{"compound": "Ba2Pt4AsP", "space_group": "F222, orthorhombic", "method": "DFT (LDA)", "density of states within about 0.4 eV of the Fermi energy [states/eV per atom]": 0.406}
{"compound": "La3In2Ga2(001) surface", "space_group": "C2/m, monoclinic", "system": "7.8 Å film", "method": "HISS", "remark": "doubtful: it includes the strain energy of another functional's geometry", "surface energy σ [J/m^2]": 0.89}
{"compound": "Mg3Si2", "space_group": "P4/mbm, tetragonal", "system": "neutral V_Mg center (4-fold site), 40-atom cell, Si-rich", "method": "DFT (PBEsol)", "defect formation enthalpy ΔH_f [eV]": 1.10}
{"compound": "ZrPt6Zn5(010) surface", "space_group": "Cmmm, orthorhombic", "system": "18.0 Å film", "method": "DFT (r2SCAN)", "mean nearest-neighbor separation [Å]": 2.660, "z_max − z_min of the slab's atomic positions [Å]": 16.59, "minimum atomic pair distance r_min [Å]": 2.612}